Calculated properties

DFT (r2SCAN) run on tetragonal Al4Fe8Er [I4/mmm] finished: incompressibility = 121 GPa
DFT (r2SCAN) run on ScCoGa4 [Cmcm] finished: mean atomic volume = 15.7 Å³/atom
r²SCAN+rVV10 run on alacranite (As8S9) [P2/c], (101)-oriented surface finished: E_surf = 0.19 J/m^2
DFT (r2SCAN) run on Cs2CrCl4 [I4/mmm] finished: volumetric mass density = 3.47 g/cm³, decomposition energy ΔEd (compound minus competing phases) = 12 meV atom⁻¹, cohesion energy = 3.39 eV atom⁻¹, D(EF) = 0.11 per eV per atom
G₀W₀@r²SCAN, with the vacuum from r²SCAN run on tetragonal Ti2CaBaO6 (110) [I4mm] (remark: from the mean of two faces 2.7 eV apart; a learned potential puts a cut that couldn't be used 0.11 J/m² lower) finished: G0W0 ionization potential of the most stable surface = 5.87 eV, depth of the G0W0 quasiparticle conduction band edge below the vacuum level = 1.99 eV
DFT (r2SCAN) run on rhombohedral Mg7MnO16 [R-3] finished: incompressibility = 142 GPa
DFT (r2SCAN) run on orthorhombic AlMn6Ge [Cmmm] finished: incompressibility = 119 GPa
r²SCAN+rVV10 run on Pb7ZrSn8Te16 [C2/m] (remark: the magnetic order is undecided) finished: maximum on-site magnetic moment = 0.66 μB, saturation magnetisation μ_0M_s = 0.00 T, unsigned degree of spin polarisation at EF = 0.00 %